Q: What does LDA on r2SCAN+rVV10 geometries give for a shorted metal-ferroelectric-metal structure of Pca2_1 Hf0.5Zr0.5O2(001) with W(110) as top and bottom electrodes (8 cation planes thick, ordered alloy, bcc W strained to fit the film, abrupt single-domain model, polarization counted from cubic fluorite, with 1/2 O removed and 1/2 F added for each outermost cation at its top interface, at the bottom electrode) (remark: the same calculation in r2SCAN+rVV10 missed its lab check; includes any change in the interface's bonding)?
A: The change in the electron barrier on polarization switching (pointing away from the electrode minus toward it) is -0.21 eV.